Simulation summary

1. La12Co5Zn in Immm: r²SCAN formation enthalpy 0.0 eV/atom
2. Ta$_{6}$W$_{5}$Ru in Immm, orthorhombic: r²SCAN formation enthalpy -0.2 eV/atom
3. LiTiIrSi in F$\bar{4}$3m, cubic: r²SCAN formation enthalpy -0.9 eV/atom
4. CaSF in I4/mmm, tetragonal: r²SCAN formation enthalpy -2.9 eV/atom
5. EuBrCl in Pnma, orthorhombic: r2SCAN+rVV10 formation enthalpy -2.6 eV/atom
6. Y$_{2}$Ir$_{3}$Si$_{4}$ in Cmce, orthorhombic: r²SCAN formation enthalpy -1.0 eV/atom
7. Sr3CaSn4O12 in Pm: r²SCAN formation enthalpy -2.5 eV/atom
8. AuSc2NpO8 in C2/m: r²SCAN formation enthalpy -2.6 eV/atom
9. SrCu$_{2}$Ga$_{2}$ in I4/mmm, tetragonal: r²SCAN formation enthalpy -0.3 eV/atom
10. Pt$_{2}$Cu$_{5}$Ga in Pbam, orthorhombic: r²SCAN formation enthalpy -0.3 eV/atom
11. Ti$_{4}$GaSiN$_{2}$ in P$\bar{6}$m2, hexagonal: r²SCAN formation enthalpy -1.3 eV/atom
12. La$_{10}$Y$_{9}$S$_{27}$ in C2/m, monoclinic: r²SCAN formation enthalpy -2.5 eV/atom
13. C$_{3}$H$_{10}$N$_{2}$O$_{2}$ in Pna2$_{1}$, orthorhombic: r2SCAN+rVV10 formation enthalpy -0.5 eV/atom
14. La$_{2}$NiAl$_{7}$ in I4$_{1}$md, tetragonal: r²SCAN formation enthalpy -0.5 eV/atom
15. AgSc$_{6}$S$_{4}$ in Cmcm, orthorhombic: r²SCAN formation enthalpy -1.6 eV/atom
16. Sc$_{2}$AuAs in Cmcm, orthorhombic: r²SCAN formation enthalpy -1.2 eV/atom
17. TiNbCr$_{4}$ in F$\bar{4}$3m, cubic: r²SCAN formation enthalpy 0.1 eV/atom
18. Ba2AuSn in P4/mmm: r²SCAN formation enthalpy -0.7 eV/atom
19. CsTlAgI$_{3}$ in P2$_{1}$/m, monoclinic: r2SCAN+rVV10 formation enthalpy -0.9 eV/atom
20. Fr$_{3}$BiF$_{6}$ in P2$_{1}$/c, monoclinic: r²SCAN formation enthalpy -2.8 eV/atom
21. Cr3Al in Pm-3n: r²SCAN formation enthalpy 0.0 eV/atom
22. La$_{4}$NiFe$_{3}$O$_{12}$ in P$\bar{1}$, triclinic: r2SCAN+U formation enthalpy -2.7 eV/atom
23. Ca2NiRuGe2 in P-4m2: r²SCAN formation enthalpy -0.6 eV/atom
24. Hg4I in C2/m: r2SCAN+rVV10 formation enthalpy -0.1 eV/atom